When RbNaZn2Sb2 in P-3m1 is calculated with r²SCAN+rVV10, the per-atom electron population of the occupied Rb(4p) states is 6.0, the centre of gravity of the occupied Rb 4p states with respect to the top of the valence band is -11.96 eV, the per-atom electron population of the occupied Zn(3d) states is 10, the centre of gravity of the occupied Zn 3d states with respect to the top of the valence band is -7.38 eV, the per-atom electron population of the occupied Sb(5s) states is 1.8 and the centre of gravity of the occupied Sb 5s states with respect to the top of the valence band is -9.13 eV.